With HSE06 hybrid DFT, we obtain for an O atom (bonded to 1 H at 0.97 Å and 3 Hf at 2.15 to 2.33 Å; bonded to the added H; 4.4 Å into the amorphous HfO2 from the interface) at interstitial H (charge +1; 4.6 Å into the amorphous HfO2 from the interface) in a stack of a-HfO2 on a-SiO2 (remark: one small model of the interface) a q_O (IAO, ground state) of -0.72 e.
With HSE06 hybrid DFT, we obtain for an O atom (bonded to 1 H at 0.98 Å and 2 Al at 1.76 to 1.92 Å; bonded to the added H; 5.6 Å into the amorphous Al2O3 from the interface) at interstitial H (charge +1; 5.1 Å into the amorphous Al2O3 from the interface) in a stack of a-Al2O3 on a-SiO2 (remark: one small model of the interface; includes a wider rearrangement of the stack) a q_O (IAO, ground state) of -0.80 e.
Calculations on an O atom (bonded to 2 Si at 1.61 to 1.63 Å with an angle of 139°; 6.5 Å into the amorphous SiO2 from the interface) in a stack of SiO2 film on the Si(001) substrate in model 4 with HSE06 hybrid DFT (remark: one small model of the interface) yield a q_O (IAO, ground state) of -0.93 e.
Calculations on an O atom (bonded to 2 Al at 1.84 to 1.92 Å and 1 Zr at 2.10 Å; 2.2 Å from the defect's centre; 0.4 Å into the amorphous Al2O3 from the interface) at an O vacancy (charge +2; 0.6 Å into the amorphous ZrO2 from the interface) in a stack of a-ZrO2 on a-Al2O3 with HSE06 hybrid DFT (remark: one small model of the interface; includes a wider rearrangement of the stack) yield a q_O (IAO, ground state) of -0.84 e.
Calculations on an O atom (bonded to 4 Al at 1.82 to 2.29 Å; 5.4 Å into the amorphous Al2O3 from the interface) in a stack of Al2O3 layer on the (001) surface of silicon with HSE06 hybrid DFT (remark: one small model of the interface) yield a q_O (IAO, ground state) of -0.88 e.
Calculations on an O atom (bonded to 1 Al at 1.80 Å and 2 Hf at 2.10 to 2.13 Å; 2.5 Å into the amorphous HfO2 from the SiO2/HfO2 interface nearest the channel's lower face) in a stack of Al-doped HfO2/SiO2 on Si(001) with HSE06 hybrid DFT (remark: one small model of the interface) yield a q_O (IAO, ground state) of -0.84 e.
With HSE06 hybrid DFT, we obtain for an O atom (bonded to 2 Si at 1.59 to 1.76 Å with an angle of 162°; 2.2 Å from the defect's centre; 2.5 Å into the amorphous Si4O5N2 from the interface) at interstitial H (charge -1; 4.2 Å into the amorphous Si4O5N2 from the interface) in a stack of Si4O5N2 on Si(001) (remark: one small model of the interface) a q_O (IAO, ground state) of -0.92 e.
With HSE06 hybrid DFT, we obtain for an O atom (bonded to 1 C at 1.44 Å and 1 Si at 1.63 Å with an angle of 133°; 0.7 Å into the amorphous SiO2 from the interface at the C face (000-1) of 4H-SiC) in a stack of nitrided SiO2 on the polar faces of 4H-SiC (remark: one small model of the interface) a q_O (IAO, ground state) of -0.68 e.
Calculations on an O atom (bonded to 1 Ga at 1.86 Å, 1 Zn at 1.99 Å and 2 In at 2.32 to 2.37 Å; 3.1 Å from the defect's centre; 3.1 Å into the amorphous InGa3Zn2O8 from the interface) at C on O's site with added H (charge +3; 0.7 Å into the amorphous InGa3Zn2O8 from the interface) in a stack of a-HfO2 on a-InGa3Zn2O8 with HSE06 hybrid DFT (remark: one small model of the interface; includes a wider rearrangement of the stack; atoms move off their sites; a lower structure may be missing) yield a q_O (IAO, ground state) of -0.91 e.
Calculations on an O atom (bonded to 1 In at 2.08 Å and 2 Hf at 2.08 to 2.21 Å; 1.0 Å into the amorphous HfO2 from the interface) in a stack of amorphous HfO2 on amorphous InGaZn4O7 with HSE06 hybrid DFT (remark: one small model of the interface) yield a q_O (IAO, ground state) of -0.82 e.
With HSE06 hybrid DFT, we obtain for an O atom (bonded to 1 Si at 1.61 Å and 1 Hf at 2.01 Å with an angle of 141°; 0.1 Å into the amorphous SiO2 from the SiO2/HfO2 interface nearest the channel's lower face) in a stack of HfO2/SiO2 on s-Si0.75Ge0.25(001) (pseudomorphic to Si) (remark: one small model of the interface; the alloy is an ordered stand-in) a q_O (IAO, ground state) of -0.88 e.
Calculations on an O atom (bonded to 1 H at 0.99 Å, 1 Ga at 1.88 Å and 1 In at 2.23 Å; bonded to the added H; 3.8 Å into the amorphous InGaZnO4 from the interface) at interstitial H (charge +1; 4.7 Å into the amorphous InGaZnO4 from the interface) in a stack of a-Al2O3 on a-InGaZnO4 with HSE06 hybrid DFT (remark: one small model of the interface; includes a wider rearrangement of the stack) yield a q_O (IAO, ground state) of -0.75 e.
Calculations on an O atom (bonded to 2 Si at 1.64 to 1.65 Å with an angle of 127°; 6.1 Å into the amorphous SiO2 from the interface) in a stack of nitrided SiO2 on Si0.75Ge0.25(110) strained to Si with HSE06 hybrid DFT (remark: one small model of the interface) yield a q_O (IAO, ground state) of -0.92 e.
Calculations on an O atom (bonded to 2 Ga at 1.93 to 1.99 Å and 2 Zn at 2.11 Å; 3.9 Å from the defect's centre; 3.9 Å into the amorphous InGaZnO4 from the interface) at N on O's site with added H (charge 0; 0.6 Å into the amorphous InGaZnO4 from the interface) in a stack of model 2 of an amorphous SiO2 film on amorphous InGaZnO4 with HSE06 hybrid DFT (remark: one small model of the interface) yield a q_O (IAO, ground state) of -0.96 e.
Calculations on an O atom (bonded to 3 Zr at 2.05 to 2.14 Å; 1.4 Å into the amorphous ZrO2 from the interface) in a stack of a-ZrO2 on a-SiO2 with HSE06 hybrid DFT (remark: one small model of the interface) yield a q_O (IAO, ground state) of -0.79 e.
Calculations on an O atom (bonded to 2 Si at 1.61 to 1.68 Å with an angle of 138°; 1.6 Å from the defect's centre; 0.2 Å into the Si from the Si/SiO2 interface at the channel's upper face) at a Si dangling bond (backed by two Si and one O) (charge +1; 1.0 Å into the Si from the Si/SiO2 interface at the channel's upper face) in a stack of (001) silicon with Hf0.5Zr0.5O2 over an interlayer of SiO2 with HSE06 hybrid DFT (remark: one small model of the interface) yield a q_O (IAO, ground state) of -0.86 e.